Within PBEsol, the iron platinum boride Fe<sub>3</sub>PtB<sub>2</sub> in Fmm2 is found to have a bulk modulus of 262 GPa. Within MACE-MPA-0 (machine-learned potential), Y<sub>2</sub>CuZnSb<sub>2</sub>O<sub>2</sub> in P-4m2 is found to have a bulk modulus of 77 GPa. Within PET-OMat-S (machine-learned potential), the Mn-Ni-Al compound MnNi<sub>2</sub>Al<sub>3</sub> in P4/mmm is found to have a bulk modulus of 154 GPa. Within HISS, Cs<sub>2</sub>SeCl<sub>4</sub>Br<sub>2</sub> in I4/mmm is found to have a bulk modulus of 10 GPa. BeZn4S5 in I-4m2 was studied in BEEF-vdW, where its bulk modulus equals 73 GPa. Within rev-vdW-DF2, Sb<sub>2</sub>S<sub>2</sub>Se in R-3m is found to have a bulk modulus of 40 GPa. the silver calcium bromide AgCa<sub>2</sub>Br<sub>5</sub> in C2/c was studied in PBEsol, where its bulk modulus equals 35 GPa. Ga<sub>2</sub>CO in R-3m was studied in HSE06, where its bulk modulus equals 185 GPa. Ag<sub>2</sub>ZnGeSe<sub>2</sub>Te<sub>2</sub> in C2 was studied in PBEsol, where its bulk modulus equals 52 GPa. Within PBEsol, MgY2Ag in P4/mmm is found to have a bulk modulus of 55 GPa. the barium platinum tungsten oxide BaPtWO<sub>6</sub> in P312 was studied in LDA, where its bulk modulus equals 105 GPa. Within LDA, the Bi-Ir compound Bi<sub>2</sub>Ir in Fm-3m is found to have a bulk modulus of 120 GPa.